1. amorphous Si3N4 with 4.3 NH2 and 4.3 NH per nm², reaction N-H* + Hf(NMe2)4 → N-Hf(NMe2)3* + HNMe2 (Hf(NMe2)4 = tetrakis(dimethylamido)hafnium) at a full inhibitor layer of butanoic acid (bound by nPrCOOH + NH2* → C4H7O2* + NH3; 4.3 per nm²), less one molecule per cell,, 1.16 nm² cell: rev-vdW-DF2//r²SCAN+rVV10 (remark: not checked against measurements; its edge-sharing tetrahedra may be unusually reactive; one patch of a glass that a learned potential made; the slab has a lower form) energy of the adsorbed products relative to the separated reactants 1.48 eV
2. Si0.5Ge0.5(100)-(2×1), with one H on each dimer atom, etch step (*Ge)2(*SiH)GeH + Cl(g) → (*Ge)2(*SiH)Ge• + HCl(g) (Cl• taking H), 1.22 nm² cell: RPBE//r²SCAN+rVV10 (remark: not checked against measurements; one random arrangement of the alloy; without the halogen atom's spin-orbit coupling) energy of reaction for infinitely separated reactants and products -1.51 eV, final-state energy relative to the separated reactants (products still adsorbed) -1.43 eV
3. the reaction CH2NH* → CH2N* + H* on Mo(321): r²SCAN+rVV10//rev-vdW-DF2 (remark: not checked against measurements) ΔE_rxn (species adsorbed separately) -0.93 eV
4. reaction IrCp(CO)2* + H* → Ir(CO)2* + CpH* on Ir(111): r²SCAN+rVV10//rev-vdW-DF2 (remark: this method puts whole depositions too far uphill) ΔE_rxn (species adsorbed separately) 0.22 eV
5. elementary step RhF₂* + * → RhF* + F* on Rh(111): r²SCAN+rVV10//rev-vdW-DF2 (remark: this method puts whole depositions too far uphill; the slab's lower magnetic state isn't used) ΔE_rxn (species adsorbed separately) 0.34 eV
6. dissociation of adsorbed CCCCC into adsorbed CCC and C2 on the Al-terminated Al₃Ti(110) surface: rev-vdW-DF2 (remark: not checked against measurements) ΔE_rxn (species adsorbed separately) -0.58 eV
7. bare W(110), reaction AcOH → C2H3O2* + H* (by C-H scission; AcOH = acetic acid), 1.13 nm² cell: RPBE//r²SCAN+rVV10 (remark: not checked against measurements) reaction energy with the products still adsorbed and the surface annealed, referenced to the separated reactants -0.63 eV
8. TaHBr₄(a) → TaBr₄(a) + H(a) on the Al-terminated (110) face of Al₃Ta: r²SCAN+rVV10//rev-vdW-DF2 (remark: this method puts whole depositions too far uphill) ΔE_rxn (species adsorbed separately) 0.04 eV
9. hydrogen-terminated Ge(001)-2×1 surface, in-plane strain +1.5% (positive = tensile), reaction H* + H* → H2(g) (recombinative desorption) at the two atoms of one dimer (Ge-H and Ge-H), 2.64 nm² surface cell: RPBE//r²SCAN+rVV10 (remark: not checked against measurements) E_rxn to fully separated products 0.87 eV, ΔE_r to the adsorbed product state, prior to desorption 0.88 eV, energy required to desorb the gaseous product -0.02 eV
10. the reaction CHCHCHCHCC* + O* → CCHCHCHCC* + OH* on Cu(111): rev-vdW-DF2 (remark: not checked against measurements) ΔE_rxn (species adsorbed separately) -0.41 eV
11. otherwise H-saturated Si(001)(2×1), reaction SiHCl(g) → SiHCl* (addition to dangling bonds; the Si atom bridges the two sites) at the two atoms of one dimer (bare Si and bare Si), 2.36 nm² surface cell: RPBE//r²SCAN+rVV10 (remark: not checked against measurements) reaction energy from separated reactants to product -2.53 eV
12. CCC* → C2* + C* on Ru(0001): optB88-vdW//rev-vdW-DF2 (remark: not checked against measurements) ΔE_rxn (species adsorbed separately) -0.25 eV